transition-state theory on ωB97M-V//r²SCAN+rVV10 run on a-SiO2 with a surface OH coverage of 4.1 per nm², reaction O-H* + HfCp2Cl2 → O-Hf(C5H5)Cl2* + CpH (HfCp2Cl2 = dichlorobis(cyclopentadienyl)hafnium), cell footprint 1.45 nm², gas pressure set to 10 Pa (remark: r2SCAN+rVV10 missed its lab check on sticking probabilities; a higher saddle may lie on the way; one patch of a glass that a learned potential made; the adsorbed and transition states count from slightly different forms of the surface; the slab has a lower form; with estimated vibrations) finished: log10 k_fwd (k_fwd in s⁻¹, adsorbed reactant) at 250 °C = -2.6
transition-state theory on rev-vdW-DF2//r²SCAN+rVV10 run on amorphous HfO2 with 6.7 OH per nm², reaction O-[C4H12NSi]* + HfCp2Me2 → O-Hf(C5H5)2Me* + [C4H12NSi]Me (HfCp2Me2 = bis(cyclopentadienyl)dimethylhafnium) at a full inhibitor layer of bis(dimethylamino)dimethylsilane (bound by SiMe2(NMe2)2 + H* → SiC4H12N* + C2H7N; 1.7 per nm²), less one molecule per cell,, 1.19 nm² cell, gas at 10 Pa (remark: not checked against measurements; an unconfirmed saddle; one patch of a glass that a learned potential made; other bonds change too; with estimated vibrations) finished: log10 k_fwd (k_fwd in s⁻¹, adsorbed reactant) at 250 °C = -15.1